First-principles data

With PBEsol, we obtain for a neutral H interstitial in TaWN2 [Pmm2] (24-atom cell, from the pure elements) (remark: doubtful: it includes the strain energy of another functional's geometry) a defect formation energy of 1.39 eV.

With PET-OMAD-S (machine-learned potential), we obtain for a neutral Mo-site vacancy (V_Mo) in WTiMo₂Te₈ [Cm] (24-atom cell, from the pure elements) (remark: doubtful: it includes the strain energy of another functional's geometry) a defect formation energy of 2.97 eV.

With r2SCAN, we obtain for a neutral Sb-site vacancy (V_Sb) in InAlSbBi [R3m] (28-atom cell, from the pure elements) (remark: doubtful: it includes the strain energy of another functional's geometry) a defect formation energy of 2.85 eV.

With MACE-MPA-0 (machine-learned potential), we obtain for a neutral Zr-on-Hf antisite defect (Zr_Hf) (site 2 of 2) in ordered Hf₀.₇₅Zr₀.₂₅O₂ [I4̄2m] (24-atom cell, from the pure elements) a defect formation energy of 0.60 eV.

With PBE+D3(BJ), we obtain for a neutral W-site vacancy (V_W) (next to 6 S) in ordered WS₁.₅Se₀.₅ [P3m1] (24-atom cell, from the pure elements) a defect formation energy of 6.39 eV.

Calculations on a neutral Zn-site vacancy (V_Zn) in BeZnSe₂ [P3m1] (36-atom cell, from the pure elements) with PET-OMat-S (machine-learned potential) yield a defect formation energy of 2.71 eV.

With PBEsol, we obtain for a neutral Sb-on-Ga antisite in In2Ga2P3Sb [Cmm2] (32-atom cell, from the pure elements) a defect formation energy of 1.69 eV.

Calculations on a neutral Se-on-Mo antisite defect (Se_Mo) in TaMoS₂Se₂ [P6̄m2] (24-atom cell, from the pure elements) with PBE (remark: doubtful: it includes the strain energy of another functional's geometry) yield a defect formation energy of 5.03 eV.

Calculations on a neutral single vacancy (V_Ti) in face-centered cubic Ti (36-atom cell, from the pure elements) with r2SCAN yield a defect formation energy of 2.28 eV. In experiments on Ti (P63/mmc), the vacancy formation energy is 1.27 eV.

Calculations on a neutral O-site vacancy (V_O) (site 3 of 3) in ordered Ba₀.₅Sr₀.₅NbO₃ [P4/mmm] (30-atom cell, from the pure elements) with PBE yield a defect formation energy of 6.16 eV.

Calculations on a neutral Nb-site vacancy (V_Nb) in TaNb₂N₃ [P6̄m2] (24-atom cell, from the pure elements) with PBE yield a defect formation energy of 3.71 eV.

Calculations on a neutral Li-site vacancy (V_Li) in cubic perovskite LiSrH₃ (40-atom cell, from the pure elements) with PBEsol yield a defect formation energy of 2.97 eV.

With SevenNet-0 (machine-learned potential), we obtain for a neutral Pd-site vacancy (V_Pd) in PdCu₃ [P4/mmm] (under -2% of biaxial strain in the (001) plane, 32-atom cell, Pd-rich) a defect formation energy of 1.17 eV.

With LDA, we obtain for a neutral N vacancy (site 4 of 6) in Y3Sc2InN6 [Pmm2] (24-atom cell, from the pure elements) (remark: doubtful: it includes the strain energy of another functional's geometry) a defect formation energy of 2.85 eV.

With r²SCAN+D3(BJ), we obtain for a neutral Sc-site vacancy (V_Sc) (site 1 of 4) in Sc₈InGaAl₂N₁₂ [P1̄] (24-atom cell, from the pure elements) (remark: doubtful: it includes the strain energy of another functional's geometry) a defect formation energy of 10.04 eV.

Calculations on a neutral Si-site vacancy (V_Si) (site 3 of 4) in ordered Sn₀.₂Si₀.₈C [P3m1] (30-atom cell, from the pure elements) with BLYP (remark: doubtful: it includes the strain energy of another functional's geometry) yield a defect formation energy of 6.54 eV.

Calculations on a neutral Mo-site vacancy (V_Mo) (site 1 of 3) in TiMo₃S₄Se₄ [Pmm2] (24-atom cell, from the pure elements) with SevenNet-l3i5 (machine-learned potential) (remark: doubtful: it includes the strain energy of another functional's geometry) yield a defect formation energy of 3.25 eV.

Calculations on a neutral Ge vacancy (next to 1 Ge and 3 Si) in Sn2SiGe3 [P3m1] (24-atom cell, from the pure elements) with LDA (remark: doubtful: it includes the strain energy of another functional's geometry) yield a defect formation energy of 1.65 eV.

With rev-vdW-DF2, we obtain for a neutral Pb vacancy (next to 5 Se and 1 Te) in Sn2Pb3Se4Te [I4mm] (30-atom cell, from the pure elements) (remark: doubtful: it includes the strain energy of another functional's geometry) a defect formation energy of 1.88 eV.

Calculations on a neutral In-on-Al antisite (site 1 of 2) in In2GaAl2P5 [Cm] (30-atom cell, from the pure elements) with PBEsol yield a defect formation energy of 0.70 eV.

With PBEsol, we obtain for a neutral Ta-on-Be antisite defect (Ta_Be) (14-fold site) in Be₁₂Ta [C2/m] (26-atom cell, Be-rich) a defect formation energy of 3.43 eV.

With LDA, we obtain for a neutral Ge vacancy (3-fold site) in SnSi4C3Ge2 [P3m1] (30-atom cell, from the pure elements) (remark: doubtful: it includes the strain energy of another functional's geometry) a defect formation energy of -0.43 eV.

Calculations on a neutral Ge vacancy (site 2 of 15) in Ge15Si [Pm] (32-atom cell, Ge-rich) with PET-MAD-S 1.6 (machine-learned potential) yield a defect formation energy of 2.57 eV.

Calculations on a neutral Mo-site vacancy (V_Mo) (site 1 of 2) in MoN [P6₃/mmc] (32-atom cell, N-rich) with PBEsol yield a defect formation energy of 0.20 eV.